Relaxed structures from a DFT study of a free-standing (01-12) film of 8 cation layers cut from α (corundum, R-3c) Al2O3; indexed on a 4.8 × 4.8 × 13.0 Å cell, with 1 × (O replaced by 2 Cl) on each face per 24 Å² cell

They can include metastable forms, forms that only their symmetry keeps from distorting, and reference structures, such as a clean host or a free molecule. Many lattices were held, and may come from another functional. Learned potentials proposed many of the starting structures, and made any amorphous part.

A film (16 Al, 4 Cl and 22 O atoms), relaxed in r2SCAN+rVV10:
42
Lattice="4.7496 0 0 0 5.1177 0 0 0 30.2" pbc="T T F"
Cl 0.664 2.999 7.02
Cl 3.158 0.394 7.35
Al 1.807 4.245 8.507
O 3.008 2.911 8.923
Al 4.578 2.085 8.984
O 0.829 0.582 9.261
O 0.816 3.358 9.908
Al 2.434 2.63 10.613
Al 4.686 4.886 10.636
O 3.928 1.57 10.899
O 3.088 4.246 11.062
O 1.621 2.493 12.279
O 0.727 5.08 12.271
Al 4.717 1.73 12.611
Al 2.361 4.323 12.693
O 3.289 0.628 13.391
O 3.82 3.174 13.375
Al 2.357 2.065 14.074
Al 4.731 4.632 14.075
O 0.716 1.288 14.421
O 1.629 3.86 14.419
O 3.091 2.165 15.78
O 4.004 4.711 15.782
Al 4.732 1.388 16.127
Al 2.356 3.938 16.126
O 1.445 0.279 16.826
O 0.915 2.824 16.81
Al 4.736 4.248 17.507
Al 2.342 1.723 17.59
O 3.996 0.961 17.922
O 3.102 3.491 17.929
O 0.714 4.325 19.138
O 1.554 1.883 19.302
Al 0.06 0.824 19.588
Al 2.312 3.685 19.564
O 3.193 0.093 20.293
O 3.21 2.868 20.936
Al 2.206 1.367 21.218
O 0.637 0.54 21.277
Al 4.186 4.323 21.691
Cl 0.791 3.055 22.846
Cl 3.043 0.449 23.18
